SCAN run on orthorhombic NbAl (space group Cmmm) finished: density of states N(E) averaged over approximately E_F ± 0.4 eV = 0.483 states/eV per atom
PBEsol run on trigonal Sn₃Ge₂Si (space group P3m1), neutral germanium vacancy defect (Vac_Ge) (next to 1 Ge and 3 Sn), periodic cell with 24 atoms finished: density of states N(E) averaged over approximately E_F ± 0.4 eV = 0.302 states/eV per atom
r2SCAN run on Ta3Al5 (space group P4/mmm), neutral Ta vacancy (site 1 of 3), 32-atom cell finished: density of states N(E) averaged over approximately E_F ± 0.4 eV = 0.472 states/eV per atom
r2SCAN run on hexagonal LaNi₄Al (space group P6̄m2), indium substituting for aluminum (In_Al), 1 out of 6 finished: density of states N(E) averaged over approximately E_F ± 0.4 eV = 0.644 states/eV per atom
LDA run on monoclinic TaNbN (space group Cm), carbon substituting for nitrogen (C_N) (site 2 of 2), doped with 16.7% carbon (remark: doubtful: the average over energy may be far from the value at the Fermi level itself, and can even change the other way) finished: density of states N(E) averaged over approximately E_F ± 0.4 eV = 0.358 states/eV per atom
revTPSS run on orthorhombic YTaSi₂ (space group Pmc2₁), hafnium substituting for tantalum (Hf_Ta), doped with 12.5% hafnium finished: density of states N(E) averaged over approximately E_F ± 0.4 eV = 0.342 states/eV per atom
PBE run on ScVSi2S2 (space group P4mm) finished: density of states N(E) averaged over approximately E_F ± 0.4 eV = 0.437 states/eV per atom
LDA run on hexagonal WVSe₄ (space group P6̄m2), neutral vanadium antisite on the tungsten site, periodic cell with 24 atoms finished: density of states N(E) averaged over approximately E_F ± 0.4 eV = 0.470 states/eV per atom, spin polarization around the Fermi energy = -12.31 %, total spin magnetic moment of the cell = 3.058 Bohr magnetons, maximum site-projected spin moment = 0.851 Bohr magnetons
PBEsol run on AuCu3Sn4 (space group P-3m1), Ge substituting for Sn (next to 3 Au and 3 Cu), 25% Ge finished: density of states N(E) averaged over approximately E_F ± 0.4 eV = 0.333 states/eV per atom
r2SCAN run on ScNbC2 (space group R-3m), under -0.5% of biaxial strain in the (0001) plane ({111} on the underlying cubic axes) finished: density of states N(E) averaged over approximately E_F ± 0.4 eV = 0.152 states/eV per atom
TPSS run on ZrHfN2 (space group P-6m2) finished: density of states N(E) averaged over approximately E_F ± 0.4 eV = 0.259 states/eV per atom
r2SCAN run on TaNbC (space group P2/m), under +1% of biaxial strain in the (001) plane ({10-10} on the underlying hexagonal axes) finished: density of states N(E) averaged over approximately E_F ± 0.4 eV = 0.306 states/eV per atom
r2SCAN run on orthorhombic Hf₃P₂ (space group Pnma) finished: density of states N(E) averaged over approximately E_F ± 0.4 eV = 0.407 states/eV per atom
r2SCAN run on orthorhombic NbW₂MoSe₈ (space group Pmm2), sulfur substituting for selenium (S_Se) (next to 2 Mo and 1 W), 1 out of 16 (remark: doubtful) finished: density of states N(E) averaged over approximately E_F ± 0.4 eV = 0.243 states/eV per atom
LDA run on TiMoCo (space group Ima2), Pt substituting for Co, 1 in 8 finished: density of states N(E) averaged over approximately E_F ± 0.4 eV = 1.065 states/eV per atom
PBE run on monoclinic W₃MoSi₈ (space group C2/m), neutral tungsten vacancy defect (Vac_W) (site 1 of 2), periodic cell with 36 atoms finished: density of states N(E) averaged over approximately E_F ± 0.4 eV = 0.117 states/eV per atom
LAK run on Ge3Si2C (space group P3m1), neutral Si-on-C antisite, 24-atom cell finished: density of states N(E) averaged over approximately E_F ± 0.4 eV = 0.083 states/eV per atom
r2SCAN run on rhombohedral RuCuAl₄ (space group R3̄m), neutral ruthenium vacancy defect (Vac_Ru), periodic cell with 24 atoms finished: density of states N(E) averaged over approximately E_F ± 0.4 eV = 0.381 states/eV per atom
PBEsol run on monoclinic Pd₃PtGe₂Si₂ (space group Pm) finished: density of states N(E) averaged over approximately E_F ± 0.4 eV = 0.271 states/eV per atom, mixing energy relative to Pd₂GeSi and Pt₂GeSi in the Pmn21 structure = -9.221 meV atom⁻¹
rev-vdW-DF2 run on trigonal TaWS₄ (space group P3̄m1), arsenic substituting for sulfur (As_S) (site 4 of 4), doped with 4.17% arsenic finished: density of states N(E) averaged over approximately E_F ± 0.4 eV = 0.355 states/eV per atom
PBEsol run on hexagonal WMo₂C₃ (space group P6̄m2), niobium substituting for molybdenum (Nb_Mo), doped with 25% niobium finished: density of states N(E) averaged over approximately E_F ± 0.4 eV = 0.294 states/eV per atom
r2SCAN run on In (space group Fm-3m), Hg substituting for In, 1 in 27 finished: density of states N(E) averaged over approximately E_F ± 0.4 eV = 0.428 states/eV per atom
LDA run on TiZrCN (space group P4mm), Cl substituting for C (next to 5 Ti and 1 Zr), 1 in 8 finished: density of states N(E) averaged over approximately E_F ± 0.4 eV = 0.337 states/eV per atom
rev-vdW-DF2 run on YAgMg (space group P31m), neutral Mg vacancy (9-fold site), 27-atom cell finished: density of states N(E) averaged over approximately E_F ± 0.4 eV = 0.884 states/eV per atom